At the ωB97M-V without VV10//ωB97X-D3(BJ) level, gaseous ZrEtCl (name: chloro(ethyl)zirconium) (remark: not checked against measurements; a ground state's spin is unsure) shows an average static electronic dipole polarizability of 17.2 Å^3. At the ωB97M-V without VV10//ωB97X-D3(BJ) level, gaseous Zr(OMe)4(NH3) (name: amminetetramethoxozirconium) (remark: not checked against measurements) shows an average static electronic dipole polarizability of 18.4 Å^3. According to ωB97M-V without VV10//ωB97X-D3(BJ), gaseous Rh(CO)2(NO) (name: dicarbonyl(nitrosyl)rhodium) (remark: not checked against measurements) has an average static electronic dipole polarizability of 12.8 Å^3. At the ωB97M-V without VV10//ωB97X-D3(BJ) level, gaseous CrMe (name: methylchromium) (remark: not checked against measurements) shows an average static electronic dipole polarizability of 10.9 Å^3. According to ωB97M-V without VV10//ωB97X-D3(BJ), gaseous SiH(OSiH3) (name: hydrido(siloxo)silicon) (remark: not checked against measurements) has an average static electronic dipole polarizability of 9.10 Å^3. At the ωB97M-V without VV10//ωB97X-D3(BJ) level, gaseous ZrCl2(OH)2 (name: dichlorodihydroxozirconium) (remark: not checked against measurements) shows an average static electronic dipole polarizability of 11.3 Å^3. According to ωB97M-V without VV10//ωB97X-D3(BJ), gaseous InO2 (name: indium dioxide) (remark: not checked against measurements) has an average static electronic dipole polarizability of 6.33 Å^3. At the ωB97M-V without VV10//ωB97X-D3(BJ) level, gaseous RuMeF2 (name: difluoro(methyl)ruthenium) (remark: not checked against measurements) shows an average static electronic dipole polarizability of 7.38 Å^3. According to ωB97M-V without VV10//ωB97X-D3(BJ), gaseous SnH2(PMe3) (name: dihydrido(trimethylphosphine)tin) (remark: not checked against measurements) has an average static electronic dipole polarizability of 18.0 Å^3. According to ωB97M-V without VV10//ωB97X-D3(BJ), gaseous RhCp(PF3) (name: (cyclopentadienyl)(trifluorophosphine)rhodium) (remark: not checked against measurements; a ground state's spin is unsure) has an average static electronic dipole polarizability of 16.8 Å^3. At the ωB97M-V without VV10//ωB97X-D3(BJ) level, gaseous C2H5 (name: ethyl radical) (remark: not checked against measurements) shows an average static electronic dipole polarizability of 4.24 Å^3. According to ωB97M-V without VV10//ωB97X-D3(BJ), gaseous Ti(NH2)3(NMe2) (name: triamido(dimethylamido)titanium) (remark: not checked against measurements) has an average static electronic dipole polarizability of 15.7 Å^3. At the ωB97M-V without VV10//ωB97X-D3(BJ) level, gaseous MoO(OH)2 (name: dihydroxooxomolybdenum) (remark: not checked against measurements; a ground state's spin is unsure) shows an average static electronic dipole polarizability of 7.58 Å^3. At the ωB97M-V without VV10//ωB97X-D3(BJ) level, gaseous InOBr (name: bromooxoindium) (remark: not checked against measurements) shows an average static electronic dipole polarizability of 9.10 Å^3. According to ωB97M-V without VV10//ωB97X-D3(BJ), gaseous TaF5(thf) (name: pentafluoro(tetrahydrofuran)tantalum) (remark: not checked against measurements) has an average static electronic dipole polarizability of 13.4 Å^3. According to ωB97M-V without VV10//ωB97X-D3(BJ), gaseous Ge(NHMe)(NEtMe) (name: (ethylmethylamido)(methylamido)germanium) (remark: not checked against measurements) has an average static electronic dipole polarizability of 15.4 Å^3. At the ωB97M-V without VV10//ωB97X-D3(BJ) level, gaseous ZrCpBr3 (name: tribromo(cyclopentadienyl)zirconium) (remark: not checked against measurements) shows an average static electronic dipole polarizability of 23.1 Å^3. According to ωB97M-V without VV10//ωB97X-D3(BJ), gaseous RuI(CO)3 (name: tricarbonyliodoruthenium) (remark: not checked against measurements) has an average static electronic dipole polarizability of 17.9 Å^3. According to ωB97M-V without VV10//ωB97X-D3(BJ), gaseous NI (name: nitrogen monoiodide) (remark: not checked against measurements) has an average static electronic dipole polarizability of 6.22 Å^3. According to ωB97M-V without VV10//ωB97X-D3(BJ), gaseous FeF2 (name: iron difluoride) (remark: not checked against measurements) has an average static electronic dipole polarizability of 3.43 Å^3. At the ωB97M-V without VV10//ωB97X-D3(BJ) level, gaseous CH2F (name: fluoromethyl radical) (remark: not checked against measurements) shows an average static electronic dipole polarizability of 2.47 Å^3. According to ωB97M-V without VV10//ωB97X-D3(BJ), gaseous Rh(thd)(CO)2 (name: dicarbonyl(2,2,6,6-tetramethyl-3,5-heptanedionato)rhodium) (remark: not checked against measurements) has an average static electronic dipole polarizability of 31.1 Å^3. According to ωB97M-V without VV10//ωB97X-D3(BJ), gaseous SiH3(iPr) (name: isopropylsilane) (remark: not checked against measurements) has an average static electronic dipole polarizability of 10.1 Å^3. At the ωB97M-V without VV10//ωB97X-D3(BJ) level, gaseous MoO(NH2) (name: amidooxomolybdenum) (remark: not checked against measurements) shows an average static electronic dipole polarizability of 9.18 Å^3. According to ωB97M-V without VV10//ωB97X-D3(BJ), gaseous ZnCl(OSiH3) (name: chloro(siloxo)zinc) (remark: not checked against measurements) has an average static electronic dipole polarizability of 9.78 Å^3. According to ωB97M-V without VV10//ωB97X-D3(BJ), gaseous AlCp (name: (cyclopentadienyl)aluminium) (remark: not checked against measurements) has an average static electronic dipole polarizability of 13.5 Å^3. At the ωB97M-V without VV10//ωB97X-D3(BJ) level, gaseous Al(OiPr) (name: isopropoxoaluminium) (remark: not checked against measurements) shows an average static electronic dipole polarizability of 12.2 Å^3. At the ωB97M-V without VV10//ωB97X-D3(BJ) level, gaseous GeFCl2 (name: dichlorofluorogermyl radical) (remark: not checked against measurements) shows an average static electronic dipole polarizability of 8.90 Å^3. According to ωB97M-V without VV10//ωB97X-D3(BJ), gaseous TaCl(NMe2) (name: chloro(dimethylamido)tantalum) (remark: not checked against measurements; a ground state's spin is unsure; spin-contaminated) has an average static electronic dipole polarizability of 16.2 Å^3. At the ωB97M-V without VV10//ωB97X-D3(BJ) level, gaseous Mo(C4H6)(CO)2 (name: (butadiene)dicarbonylmolybdenum) (remark: not checked against measurements) shows an average static electronic dipole polarizability of 18.1 Å^3. According to ωB97M-V without VV10//ωB97X-D3(BJ), gaseous Ru(allyl)2(CO) (name: bis(allyl)(carbonyl)ruthenium) (remark: not checked against measurements) has an average static electronic dipole polarizability of 18.1 Å^3. According to ωB97M-V without VV10//ωB97X-D3(BJ), gaseous Mo(CO)2(N2) (name: dicarbonyl(dinitrogen)molybdenum) (remark: not checked against measurements) has an average static electronic dipole polarizability of 13.5 Å^3.